First-principles data

Within r2SCAN-D4//ωB97X-D3(BJ), gaseous CuCl(PMe3) (name: chloro(trimethylphosphine)copper) (remark: not checked against measurements; the double hybrid and the other functionals disagree) is found to have a vertical ionization potential of 8.52 eV and an IP_ad of 8.28 eV.

gaseous SiH2Br2 (name: dibromosilane) was studied in r2SCAN-D4//ωB97X-D3(BJ) (remark: this method's mean absolute error is over its lab check's limit; an electronic state is unsure), where its vertical ionization potential equals 10.31 eV.

gaseous ReH (name: rhenium monohydride) was studied in CCSD(T)//ωB97X-D3(BJ) (remark: not checked against measurements), where its vertical ionization potential equals 7.38 eV, its IP_ad equals 7.38 eV, its electron affinity (vertical) equals 0.73 eV and its adiabatic electron affinity equals 0.84 eV.

Within B2GP-PLYP-D3(BJ)//ωB97X-D3(BJ), gaseous SnCpMe3 (name: (cyclopentadienyl)trimethyltin) (remark: not checked against measurements) is found to have a vertical ionization potential of 7.96 eV, an IP_ad of 7.46 eV, an adiabatic EA (anion rearranges during geometry optimization) of 0.03 eV and an anion vertical detachment energy (after anion rearrangement) of 1.75 eV.

Within ωB97M-V//ωB97X-D3(BJ), gaseous Pt(PF3)3 (name: tris(trifluorophosphine)platinum) (remark: not checked against measurements) is found to have a vertical ionization potential of 9.65 eV, an IP_ad of 8.40 eV, an electron affinity (vertical) of 1.22 eV, an adiabatic electron affinity of 1.64 eV and an E(neutral) − E(anion) at the anion's equilibrium geometry of 2.00 eV.

Within B2GP-PLYP-D3(BJ)//ωB97X-D3(BJ), gaseous GeH3(NCO) (name: (isocyanato)germane) (remark: not checked against measurements) is found to have a vertical ionization potential of 10.90 eV, an IP_ad of 10.50 eV, an adiabatic electron affinity of -0.07 eV and an E(neutral) − E(anion) at the anion's equilibrium geometry of 2.14 eV.

gaseous MoCp(OH)2 (name: (cyclopentadienyl)dihydroxomolybdenum) was studied in PBE0-D3(BJ)//ωB97X-D3(BJ) (remark: not checked against measurements; a ground state's spin is unsure), where its vertical ionization potential equals 6.28 eV, its IP_ad equals 6.24 eV, its electron affinity (vertical) equals 0.04 eV and its adiabatic electron affinity equals 0.81 eV.

gaseous InMe2(SH) (name: dimethyl(sulfanyl)indium) was studied in B2GP-PLYP-D3(BJ)//ωB97X-D3(BJ) (remark: not checked against measurements), where its vertical ionization potential equals 9.17 eV, its IP_ad equals 8.51 eV, its adiabatic electron affinity equals 0.57 eV and its E(neutral) − E(anion) at the anion's equilibrium geometry equals 1.39 eV.